Simulation summary

bare W(110), methoxo(methyl)bis(methylcyclopentadienyl)hafnium adsorbed on a full inhibitor layer of 3-hexyne (bound by hexyne → C6H9* + ½ H2; 3.4 per nm²), 1.48 nm² cell | transition-state theory on optB88-vdW//r2SCAN+rVV10 (remark: not checked against measurements; with estimated vibrations) | activation energy for molecular desorption from the Arrhenius equation at 250 °C 0.81 eV | lg(k$_{des}$/s⁻¹), molecular desorption, T = 150 °C 9.1 | lg(k$_{des}$/s⁻¹), molecular desorption, T = 250 °C 11.0 | lg(k$_{des}$/s⁻¹), molecular desorption, T = 350 °C 12.2
methylated a-SiO$_{2}$ (SiOCH model) with 2.8 Si-CH$_{3}$ and 1.4 OH per nm², bis(cyclopentadienyl)dimethylhafnium adsorbed, A = 1.45 nm² per cell | transition-state theory on optB88-vdW//r2SCAN+rVV10 (remark: not checked against measurements; one patch of a glass that a learned potential made; the slab may have a lower form) | activation energy for molecular desorption from the Arrhenius equation at 250 °C 0.81 eV | lg(k$_{des}$/s⁻¹), molecular desorption, T = 150 °C 8.3 | lg(k$_{des}$/s⁻¹), molecular desorption, T = 250 °C 10.1 | lg(k$_{des}$/s⁻¹), molecular desorption, T = 350 °C 11.4 | lg(k$_{des}$/s⁻¹), molecular desorption, T = 450 °C 12.3
amorphous Si$_{3}$N$_{4}$ with 4.3 NH$_{2}$ and 4.3 NH per 100 Å² of surface, dicarbonyl(cyclopentadienyl)(ethyl)ruthenium adsorbed on a full inhibitor layer of acetylacetone (enol) (bound by Hacac + NH2* → C5H7O2* + NH3; 3.4 per nm²), less one molecule per cell,, A = 1.16 nm² per cell | transition-state theory on r2SCAN+rVV10 (remark: not checked against measurements; one patch of a glass that a learned potential made; the slab has a lower form; with estimated vibrations) | activation energy for molecular desorption from the Arrhenius equation at 250 °C 0.74 eV | log10 of the prefactor of molecular desorption in s⁻¹ at 250 °C 17.9 | lg(k$_{des}$/s⁻¹), molecular desorption, T = 150 °C 9.1 | lg(k$_{des}$/s⁻¹), molecular desorption, T = 250 °C 10.8 | lg(k$_{des}$/s⁻¹), molecular desorption, T = 350 °C 11.9
amorphous HfO2 with 6.7 OH per nm², methoxo(methyl)bis(methylcyclopentadienyl)hafnium adsorbed on a full inhibitor layer of acetylacetone (enol) (bound by Hacac + OH* → C5H7O2* + H2O; 3.3 per nm²), 1.19 nm² cell | transition-state theory on HSE06-D3(BJ)//r2SCAN+rVV10 (remark: not checked against measurements; one patch of a glass that a learned potential made; with estimated vibrations) | activation energy for molecular desorption from the Arrhenius equation at 250 °C 0.70 eV | lg(k$_{des}$/s⁻¹), molecular desorption, T = 150 °C 10.4 | lg(k$_{des}$/s⁻¹), molecular desorption, T = 250 °C 12.0 | lg(k$_{des}$/s⁻¹), molecular desorption, T = 350 °C 13.1
clean ruthenium (0001) surface, bis(ethylcyclopentadienyl)ruthenium adsorbed on a full inhibitor layer of acetylacetone (enol) (bound by Hacac → C5H7O2* + ½ H2; 2.5 per nm²), less one molecule per cell,, A = 1.57 nm² per cell | transition-state theory on optB88-vdW//r2SCAN+rVV10 (remark: not checked against measurements; with estimated vibrations) | activation energy for molecular desorption from the Arrhenius equation at 250 °C 1.10 eV | lg(k$_{des}$/s⁻¹), molecular desorption, T = 150 °C 5.2 | lg(k$_{des}$/s⁻¹), molecular desorption, T = 250 °C 7.7 | lg(k$_{des}$/s⁻¹), molecular desorption, T = 350 °C 9.4
pristine (100) surface of TiN, tricarbonyl(2,3-dimethylbutadiene)ruthenium adsorbed on a full inhibitor layer of bis(dimethylamino)dimethylsilane (bound by SiMe2(NMe2)2 → SiC4H12N* + C2H6N*; 1.1 per nm²), less one molecule per cell,, A = 1.78 nm² per cell | transition-state theory on rev-vdW-DF2//r2SCAN+rVV10 (remark: not checked against measurements; with estimated vibrations) | activation energy for molecular desorption from the Arrhenius equation at 250 °C 1.19 eV | lg(k$_{des}$/s⁻¹), molecular desorption, T = 150 °C 6.2 | lg(k$_{des}$/s⁻¹), molecular desorption, T = 250 °C 8.9 | lg(k$_{des}$/s⁻¹), molecular desorption, T = 350 °C 10.7
amorphous Al2O3 with 7.2 OH per nm², MoO2Cl2 adsorbed on a full inhibitor layer of 1-octanethiol (bound by OctSH + OH* → C8H17S* + H2O; 4.5 per nm²), less one molecule per cell,, 1.11 nm² cell | transition-state theory on rev-vdW-DF2//r2SCAN+rVV10 (remark: not checked against measurements; one patch of a glass that a learned potential made; the slab has a lower form; with estimated vibrations) | activation energy for molecular desorption from the Arrhenius equation at 400 °C 0.57 eV | lg(k$_{des}$/s⁻¹), molecular desorption, T = 250 °C 11.8 | lg(k$_{des}$/s⁻¹), molecular desorption, T = 400 °C 13.0
clean molybdenum (110) surface, butylamine adsorbed, A = 1.12 nm² per cell | transition-state theory on r2SCAN+rVV10 | activation energy for molecular desorption from the Arrhenius equation at 250 °C 1.59 eV | log10 of the prefactor of molecular desorption in s⁻¹ at 250 °C 17.9 | lg(k$_{des}$/s⁻¹), molecular desorption, T = 150 °C -1.1 | lg(k$_{des}$/s⁻¹), molecular desorption, T = 250 °C 2.6 | lg(k$_{des}$/s⁻¹), molecular desorption, T = 350 °C 5.0 | lg(k$_{des}$/s⁻¹), molecular desorption, T = 450 °C 6.7
bare C54-TiSi2(001), HfCl4 adsorbed on a full inhibitor layer of butylphosphonic acid (bound by BuPO3H2 → PC4H10O3* + H*; 3.8 per nm²), less one molecule per cell,, 1.57 nm² cell | transition-state theory on r2SCAN+rVV10 (remark: not checked against measurements; the slab has a lower form; with estimated vibrations) | activation energy for molecular desorption from the Arrhenius equation at 250 °C 1.79 eV | log10 of the prefactor of molecular desorption in s⁻¹ at 250 °C 17.6 | lg(k$_{des}$/s⁻¹), molecular desorption, T = 150 °C -3.7 | lg(k$_{des}$/s⁻¹), molecular desorption, T = 250 °C 0.4 | lg(k$_{des}$/s⁻¹), molecular desorption, T = 350 °C 3.2
a-TiO$_{2}$ slab with 4.1 surface OH per nm², MoCl5 adsorbed on a full inhibitor layer of butylphosphonic acid (bound by BuPO3H2 + OH* → PC4H10O3* + H2O; 3.4 per nm²), A = 1.46 nm² per cell | transition-state theory on r2SCAN+rVV10 (remark: not checked against measurements; one patch of a glass that a learned potential made; with estimated vibrations) | activation energy for molecular desorption from the Arrhenius equation at 400 °C 0.60 eV | log10 of the prefactor of molecular desorption in s⁻¹ at 400 °C 16.5 | lg(k$_{des}$/s⁻¹), molecular desorption, T = 250 °C 10.8 | lg(k$_{des}$/s⁻¹), molecular desorption, T = 400 °C 12.1 | lg(k$_{des}$/s⁻¹), molecular desorption, T = 550 °C 12.9
Cu2O(100) with 5.6 bridging OH per nm² (a model of copper's native oxide), bis(2,4-dimethylpentadienyl)ruthenium adsorbed, 1.43 nm² cell | transition-state theory on r2SCAN+rVV10 (remark: not checked against measurements) | activation energy for molecular desorption from the Arrhenius equation at 250 °C 0.91 eV | log10 of the prefactor of molecular desorption in s⁻¹ at 250 °C 17.8 | lg(k$_{des}$/s⁻¹), molecular desorption, T = 150 °C 7.0 | lg(k$_{des}$/s⁻¹), molecular desorption, T = 250 °C 9.1 | lg(k$_{des}$/s⁻¹), molecular desorption, T = 350 °C 10.5 | lg(k$_{des}$/s⁻¹), molecular desorption, T = 450 °C 11.5